| Formula | Space group | System | Functional | Remark | Result | observed |
|---|---|---|---|---|---|---|
| GaAlAs2 | P3m1 | - | DFT (LDA) | without LO-TO splitting | highest Γ-point phonon frequency 361 1/cm | - |
| SnSi2O6 | C222, #21 | - | MACE-MPA-0 (machine-learned potential) | - | atomic volume 16.5 Å^3/atom | - |
| ScInN2 | Pmm2, #25 | +1.5% biaxial strain in the (001) plane | MACE-MPA-0 (machine-learned potential) | - | E_strained − E_unstrained 6.383 meV per atom; average of the two in-plane principal stresses (tension taken as positive) 5.458 GPa | - |
| InAlO3 | R3, #146 | - | SevenNet-0 (machine-learned potential) | - | second-order elastic constant C44 53.39 GPa; νH 0.280; aggregate compressional wave velocity VP 6.588 km/s; transverse sound velocity vt of the polycrystalline aggregate 3.641 km/s; elastic Debye temperature θD 539.9 K | - |
| Ga4PAsSb2 | Cm | +1.6% biaxial strain in the (001) plane | DFT-PBEsol | - | longest As–X distance (X = first-shell neighbor) 2.495 Å; (001) out-of-plane strain -1.175 % | - |
| InGaO3 | R32 | -1% biaxial strain in the (11-20) plane | DFT-PBE | - | cell parameter a 5.317 Å; c 13.98 Å; crystallographic density Dx 6.707 g/cm³; nearest-neighbor distance averaged over all atoms 2.044 Å; shortest Ga–X distance (X in the first shell) 1.987 Å; longest Ga–X distance (X = first-shell neighbor) 2.102 Å | - |
| Sn2GeSeTe2 | P-3m1 | - | PET-MAD-S 1.6 (machine-learned potential) | - | compression modulus 43 GPa | - |
| Au2ScGaS4 | P-3m1 | - | r2SCAN+D3(BJ) | - | elastic Debye temperature θD 228.1 K | - |
| Sc2PtGa | Fm-3m, #225 | - | DFT-PBE | - | wavenumber of the lowest-lying optical phonon at the Brillouin zone centre (negative if imaginary) 41.62 1/cm | - |
| Cd7Sn | P4/mmm | - | DFT (LDA) | - | formation energy 0.04 eV/atom | - |
| CoNiO2 | P2/m, #10 | -1% biaxial strain in the (010) plane | rigid-ion Morse (force field) | - | atomic volume 9.2 Å^3/atom | - |
| Pb2SSe | Imma, #74 | - | DFT-PBEsol | - | formation energy -0.54 eV/atom | - |
| Be | P63/mmc | - | DFT-PBE | - | second-order elastic constant C33 402.9 GPa; second-order elastic constant C44 179.3 GPa; νH 0.074; aggregate compressional wave velocity VP 13.82 km/s; transverse sound velocity vt of the polycrystalline aggregate 9.369 km/s; elastic Debye temperature θD 1530 K | C33 = 349 GPa (hcp, 298 K), C44 = 154.9 GPa (hcp, single crystal, 298 K, adiabatic), Poisson's ratio = 0.05 (293 K), longitudinal speed of sound = 12800 m/s (293 K), transverse speed of sound = 8.9 km/s, Debye temperature = 1000 K (hexagonal, mean characteristic temperature) |
| Bi8Se3S | P3m1 | +2.4% uniaxial strain along [0001], other dimensions held | GFN1-xTB (tight binding) | doubtful: it relaxed to a cell whose proportions differ from the given one's by over 8% | E_strained − E_unstrained 4.875 meV per atom; axial stress under uniaxial loading (tensile positive) 2.235 GPa | - |
| Ti4CdSnC2 | P-6m2 | +1.2% biaxial strain in the (0001) plane | DFT (LDA) | - | electronic density of states near the Fermi level (within about 0.2 eV) 0.419 states/eV per atom; E_strained − E_unstrained 3.589 meV per atom; average of the two in-plane principal stresses (tension taken as positive) 4.067 GPa | - |
| Fe2MnPt3Ni2 | Pmmm, #47 | - | TPSS | not the ground state | magnetic moment per atom 1.46 μ_B/atom | - |